With PBEsol, we obtain for Hg<sub>6</sub>LuY (R-3m, no. 166) a density of 13.79 g/cm³, a mean distance to the nearest neighbour of 3.035 Å, a lattice constant a of 4.998 Å, a lattice constant c of 24.51 Å and a mean distance from the Hg site to its first shell of neighbours of 3.151 Å.
Calculations on F<sub>2</sub>S<sub>2</sub>SiSr (Pmn2<sub>1</sub>, no. 31) with rev-vdW-DF2 yield a density of 2.978 g/cm³, a mean distance to the nearest neighbour of 2.002 Å, a lattice constant a of 4.733 Å, a lattice constant b of 8.529 Å, a lattice constant c of 6.018 Å and a mean distance from the Sr site to its 7 nearest neighbours of 2.954 Å.
Calculations on InTe (indium monotelluride) (P-6m2, no. 187) (under an applied pressure of 1.5 GPa) with PBE+D3(BJ) yield a density of 6.034 g/cm³, a mean distance to the nearest neighbour of 2.798 Å and a shortest distance from In to another atom of 2.758 Å. As measured, InTe (I4/mcm) at ambient pressure has a density of 6.29 g/cm³ (298 K).
With PBEsol, we obtain for CSSc<sub>2</sub> (P3m1, no. 156) a density of 2.859 g/cm³, a lattice constant a of 3.765 Å and a mean distance from the Sc site to its first shell of neighbours of 2.192 Å.
With PBE, we obtain for Mg<sub>5</sub>O<sub>6</sub>Sn (C2/m, no. 12) a density of 4.276 g/cm³, a mean distance to the nearest neighbour of 2.133 Å, a lattice constant a of 16.43 Å, a lattice constant b of 3.086 Å, a lattice constant c of 5.459 Å and a β of the conventional cell of 109.3 °.
With PBE, we obtain for GeIr<sub>3</sub>PdSi (Pmma, no. 51) a density of 14.89 g/cm³, a mean distance to the nearest neighbour of 2.501 Å, a lattice constant a of 5.494 Å, a lattice constant b of 3.895 Å, a lattice constant c of 8.167 Å and a mean distance from the Ir site to its first shell of neighbours of 2.745 Å.
With PBE, we obtain for Ca<sub>2</sub>MgO<sub>6</sub>Te (Fm-3m, no. 225) a density of 4.457 g/cm³, a mean distance to the nearest neighbour of 2.103 Å, a lattice constant a of 7.878 Å and a mean distance from the Ca site to its 12 nearest neighbours of 2.786 Å.
Calculations on InSbCl3I3 (P3) with PBE+D3(BJ) yield a density of 4.370 g/cm³, a mean distance to the nearest neighbour of 2.720 Å, a lattice constant a of 7.071 Å, a lattice constant c of 6.350 Å and a mean distance from the In site to its 6 nearest neighbours of 2.745 Å.